DFT results

According to PBEsol, rhombohedral Au3Sn2Pb (space group R32) has a volume of 23.3 Å³ per atom.

According to r²SCAN, cubic titanium trialuminide has a volume of 15.5 Å³ per atom.

According to LMBJ, K2MgGeSe4 (space group I-42m) (+2.4% biaxial strain in the (110) plane) has a theoretical smallest direct gap of 2.769 eV.

At the r²SCAN level, orthorhombic TaMoAs2 (space group Imm2) (-2% biaxial strain in the (100) plane) shows an electron-phonon coupling constant λ of 0.317 and an electrons' mean free path at 300 K of 7.937 nm.

At the r2SCAN+D3(BJ) level, Cd2MgBeS2Se2 (space group Pm) shows a mean electronic relative permittivity of 5.205 and a long-wavelength refractive index (mean over directions) of 2.281.

According to HSE06, orthorhombic MgZr3N (space group Pmmm) (-3.6% biaxial strain in the (100) plane, other dimensions held) has a theoretical band gap of 0.00 eV.

According to r²SCAN, trigonal YScAu2Ga2 (space group P-3m1) (on the lattice of YScCu2Ga2) has a resistivity times mean free path, ρλ (along c) of 17.17 10⁻¹⁶ Ω m².

At the r²SCAN level, Ta2AlC (space group R3m) shows a resistivity times mean free path, ρλ (in the basal plane) of 10.17 10⁻¹⁶ Ω m² and a resistivity times mean free path, ρλ (along c) of 47.92 10⁻¹⁶ Ω m².

At the PBEsol level, cubic MgTiAuAg (space group F-43m) shows a lowest optical phonon at the zone centre (negative if imaginary) of 85.76 cm⁻¹, an electron-phonon coupling constant λ of 0.305 and an electrons' mean free path at 300 K of 5.562 nm.

According to HSE06, hexagonal BaNi3Ga2 (space group P6/mmm) has a bulk modulus of 93 GPa.

At the r2SCAN+SOC level, tetragonal Co2Ni3Ag (space group P4/mmm) shows a net magnetic moment of 0.97 μB per atom.

At the rev-vdW-DF2 level, cubic LaYInAl (space group F-43m) shows a lowest optical phonon at the zone centre (negative if imaginary) of 121.4 cm⁻¹.